First-principles data

Formula & Space group & System & Functional & Remark & Result & experiment \\
\hline
InBN$_{2}$ & #156 & - & PET-MAD-S 1.6 (machine-learned potential) & - & lowest Γ-point phonon frequency excluding acoustic modes (imaginary reported as negative) 183.9 cm-1 & - \\
Nd2MnReSi2 & P-4m2 & on the lattice of Nd2MnReGe2 & GGA-PBEsol & - & ⟨d$_{NN}$⟩ 2.645 Å; mean distance between the silicon site and the 4 closest atoms 2.458 Å & - \\
MgY$_{2}$Ag & #119 & - & HSE & doubtful: it includes the strain energy of another functional's geometry & formation enthalpy -0.12 eV atom⁻¹ & - \\
21H-SiC & - & +2% (0001) biaxial strain & HSE & - & electron effective mass m* 0.44 mₑ & unstrained SiC (phase not stated): electron mass 0.6 m_e (mean value) \\
LuGaB$_{2}$O$_{6}$ & #148 & - & GGA-PBEsol & - & average volume per atom 9.9 A^3/atom & - \\
W3MoO12 & I4mm & +2% biaxial strain in the (110) plane & GGA-PBEsol & - & energy relative to the unstrained structure 7.302 meV atom⁻¹; direction-averaged in-plane stress σ$_{ip}$ (positive for tension) 4.293 GPa & - \\
Mo$_{4}$V$_{5}$CrCo$_{2}$ & #12 & - & LDA & - & D(E) averaged from about 0.4 eV below to about 0.4 eV above E$_{F}$ 1.359 states/eV per atom & - \\
YbMn2Ga2 & I4/mmm & - & MACE-MPA-0 (machine-learned potential) & not the ground state & formation enthalpy -0.17 eV atom⁻¹ & - \\
Au$_{2}$Ag$_{2}$Ga & #127 & [110] axis strained uniaxially by -3% & r²SCAN & - & calculated electronic band gap 0.00 eV & - \\
K2NiH4 & I4/mmm & +1.5% shear strain between [001] and [100] & LDA & - & calculated minimum vertical band gap 1.368 eV & - \\
ordered In$_{0.8}$Ga$_{0.2}$P$_{0.8}$Sb$_{0.2}$ & #44 & - & MACE-MPA-0 (machine-learned potential) & - & Voigt–Reuss–Hill shear modulus 24.50 GPa; VRH-averaged elastic modulus E 64.74 GPa; isotropic Poisson ratio (VRH) 0.321; empirical Vickers hardness estimate 3.700 GPa; longitudinal sound velocity v$_{l}$ (polycrystalline) 4.433 km/s; shear sound speed (polycrystalline) 2.275 km/s & - \\
Ca$_{7}$Bi$_{3}$O$_{2}$ & #139 & - & MACE-MPA-0 (machine-learned potential) & - & average volume per atom 26.2 A^3/atom & - \\
CoIr3Ge2 & P3m1 & - & OFR2 & - & net magnetization 0.19 Bohr magnetons per atom & - \\
GaBr2 & C2/m & at 3 GPa & LAK & - & directionally averaged hole effective mass (harmonic mean) 0.835 mₑ; median optical excitation energy 7.516 eV & - \\
W$_{2}$Pt$_{4}$Ni$_{3}$ & #12 & [100] axis strained uniaxially by +2.4% & optB86b-vdW & - & D(E) averaged from about 0.2 eV below to about 0.2 eV above E$_{F}$ 0.485 states/eV per atom & - \\
CoRu2Au & P4/mmm & - & PET-OMat-S (machine-learned potential) & without LO-TO splitting & highest Γ-point phonon frequency 213 cm-1 & - \\
TiRuSi & #62 & [010] axis strained uniaxially by -1% & HSE12s & doubtful: the average over energy may be far from the value at the Fermi level itself, and can even change the other way & D(E) averaged from about 0.4 eV below to about 0.4 eV above E$_{F}$ 0.181 states/eV per atom & - \\
NpSi2 & C2/c & - & r²SCAN & - & net magnetization 0.00 Bohr magnetons per atom & - \\
beta-Fe$_{2}$O$_{3}$ & - & - & AM05 & - & net magnetization 1.56 Bohr magnetons per atom & Fe2O3 (γ): saturation moment per atom 0.46 μB (0 K) \\
LaSiNbO$_{6}$ & #163 & - & GGA-PBEsol & - & elastic constant C$_{33}$ 194.6 GPa; elastic constant C$_{44}$ 58.26 GPa; isotropic Poisson ratio (VRH) 0.331; longitudinal sound velocity v$_{l}$ (polycrystalline) 6.793 km/s; shear sound speed (polycrystalline) 3.412 km/s; Θ$_{D}$ (elastic) 491.4 K & - \\
Cu & #229 & - & GGA-PBEsol & - & D(E) averaged from about 0.2 eV below to about 0.2 eV above E$_{F}$ 0.307 states/eV per atom; mean carrier speed at the Fermi energy 10.87 10⁵ m/s; energy relative to the face-centred cubic (fcc) structure 33.85 meV atom⁻¹ & - \\
TaTi2SiC4 & P3m1 & -4.5% biaxial strain in the (10-10) plane & vdW-DF3-opt2 & - & D(E) averaged from about 0.2 eV below to about 0.2 eV above E$_{F}$ 0.267 states/eV per atom; energy relative to the unstrained structure 50.25 meV atom⁻¹; direction-averaged in-plane stress σ$_{ip}$ (positive for tension) -14.01 GPa & - \\
Rh$_{5}$MgAl$_{4}$ & #123 & - & HSE & - & calculated electronic band gap 0.00 eV & - \\
L12 VCo$_{3}$ & - & +2% (111) biaxial strain & MEAM (force field) & - & energy relative to the unstrained structure 8.015 meV atom⁻¹; direction-averaged in-plane stress σ$_{ip}$ (positive for tension) 5.541 GPa & - \\
ordered AlP$_{0.4}$As$_{0.2}$Sb$_{0.4}$ & #160 & - & r²SCAN & - & cell parameter a 4.095 Å; unit-cell parameter c 100.7 Å; D$_{calc}$ 3.510 g cm⁻³; ⟨d$_{NN}$⟩ 2.464 Å & - \\
AsGa$_{3}$N$_{4}$ & #25 & fixed InGa$_{3}$N$_{4}$ cell & MS-B86bl & - & D(E) averaged from about 0.2 eV below to about 0.2 eV above E$_{F}$ 0.130 states/eV per atom & - \\
TaW$_{2}$S$_{6}$ & #8 & [010] axis strained uniaxially by -1.6% & GAM & - & D(E) averaged from about 0.2 eV below to about 0.2 eV above E$_{F}$ 0.317 states/eV per atom & - \\
C$_{10}$H$_{6}$N$_{4}$O$_{4}$ & #69 & under 1 GPa pressure & r2SCAN+D3(BJ) & without LO-TO splitting & highest Γ-point phonon frequency 3220 cm-1 & - \\
C$_{9}$H$_{5}$N & #2 & +3% (010) biaxial strain & HLE17 & doubtful: the cell may not be fully relaxed & calculated electronic band gap 3.15 eV & - \\
C$_{5}$H$_{4}$N$_{2}$O$_{2}$ & #11 & [010] axis strained uniaxially by -2% & HSE06+D3 & doubtful & directionally averaged hole effective mass (harmonic mean) 6.553 mₑ & - \\
beta-InSe & - & [0001] axis strained uniaxially by +2% & optPBE-vdW & - & average volume per atom 32.1 A^3/atom & - \\
ZnCN$_{2}$ & #166 & [1$\bar{1}$00] axis strained by +2%, remaining dimensions unchanged & vdW-DF2 & - & energy relative to the unstrained structure 1.992 meV atom⁻¹; uniaxial tensile stress (negative in compression) 2.261 GPa & - \\